First-principles data

pristine am-InGaZnO4 surface, surface Ga atom (bonded to 4 O, and to O of the adsorbate; 2.2 Å below the adsorbate-free surface's top heavy atom) beside intact adsorbed RuO4, coverage 0.86 per nm² / r2SCAN ΔSCF on r2SCAN+rVV10 geometries (remark: its lab check passed, but had no case like this; one small patch, and a learned potential made the glass; its calibration, in a metal, may not carry over) / Ga 2p3/2 binding energy (referenced to the vacuum level of the adsorbate-free surface, calibrated to one measured line) 1123.59 eV
hydroxylated α-cristobalite SiO2(101) with 4.9 single silanols per nm², etch step (*NH)2(*O)SiF + H(g) → (*NH)(*O)SiHF + *NH• (H• breaking the Si-N back bond, from the Si side; NH in place of two of the site's O neighbours), 1.63 nm² cell / RPBE//r2SCAN+rVV10 (remark: not checked against measurements) / adsorption energy before reaction (negative if bound) 0.08 eV